First-principles data

Task: estimate the r²SCAN result for an O atom (bonded to 3 In; 3.17 Å from the defect) at an O vacancy holding one H (charge -1; as H on metal; the missing O was bonded to 2 In and 1 Zn; nearest metals Zn at 1.7 Å, In at 1.7 Å, In at 2.3 Å, Zn at 3.2 Å and In at 3.3 Å) in underdense amorphous InGaZnO₄ of density 5.53 g/cm³ (remark: not checked against measurements; a learned potential made the glass; metals trap two of the electrons, and in HSE06 such forms are almost never as stable as charge +1; without the cell's charged background, about 0.2 eV higher per unit of positive charge; with the core hole its sign may differ).
Answer: initial-state ΔBE(O 1s) vs. the O mean in the defect-free film -0.82 eV and initial-state O 1s core-level binding energy shift relative to the same atom in the defect-free structure -0.23 eV